DFT results

compound	space group	system	method	magnetic moment per atom [μB/atom]
CrPt6Cu	Fm-3m	-	PBEsol+SOC	0.25
CoFeAs	P4/nmm	-	SCAN	0.86
MoAu₈	I4/mmm	at the lattice parameters of MoIr₈	r²SCAN	0.24
MnFePtNi₉	P4mm	-	WC	1.00